Simulation summary

Within rev-vdW-DF2, NH2* decomposition into NH* and H* on iridium (211) precovered with 9.1 NH nm⁻² (supercell area of 1.09 nm²) (remark: this method missed its lab check on clean surfaces' barriers; the layer rearranges into a higher form than its reference, and a lower one may exist) is found to have an activation barrier from the adsorbed reactant of 1.17 eV, a reverse activation barrier from the separately adsorbed products of 0.51 eV and an energy of the transition state less that on the clean surface, both relative to the gas of 0.93 eV.
CH2CH* → CH2C* + H* on Mo(110) was studied in RPBE//rev-vdW-DF2, where its activation barrier from the adsorbed reactant equals 0.69 eV.
BCl2(a) → BCl(a) + Cl(a) on the Ru(0001) surface with a preadsorbed boron density of 23.6 atoms/nm² (supercell area of 1.02 nm²) was studied in RPBE//rev-vdW-DF2 (remark: the layer has a lower arrangement that the search missed; the barrier may be too high, as the path starts above the reactants' lowest state; the surface itself rearranges; the layer rearranges into a lower form than its reference; the search may have missed a lower arrangement of the layer), where its activation barrier from the adsorbed reactant equals 0.53 eV and its energy of the transition state less that on the clean surface, both relative to the gas equals 0.49 eV.
Within RPBE//rev-vdW-DF2, the reaction Rh(C2H4)2(Cp)* → Rh(C2H4)(Cp)* + C2H4* on Rh(111) precovered with 1.3 (Cp) per nm² (supercell area of 1.57 nm²) (remark: the reactant is unbound in this method, so this means little) is found to have an activation barrier from the adsorbed reactant of 0.91 eV.
CH3I* → CH3* + I* on C49 TiSi2(021) (Si-terminated, a < c < b setting) was studied in rev-vdW-DF2 (remark: this method missed its lab check), where its activation barrier from the adsorbed reactant equals 0.55 eV and its energy of the transition state relative to the gas-phase reactant equals 0.00 eV.
Within rev-vdW-DF2, the reaction Ni(EtCp)* → Ni(cyclo[C(CHCH3)CHCHCHCH])* + H* on Al/Ni-terminated NiAl(110) (remark: this method missed its lab check) is found to have an activation barrier from the adsorbed reactant of 1.03 eV.
Mo(NH)(OH)(ad) → Mo(OH)N(ad) + H(ad) on β-Mo2N(001) (Mo/N-terminated) was studied in rev-vdW-DF2 (remark: this method missed its lab check), where its activation barrier from the adsorbed reactant equals 1.24 eV.
Within rev-vdW-DF2, the reaction CH2NH2* → CHNH2* + H* on Mo/Si-terminated tetragonal MoSi2(110) (remark: this method missed its lab check) is found to have an activation barrier from the adsorbed reactant of 0.79 eV.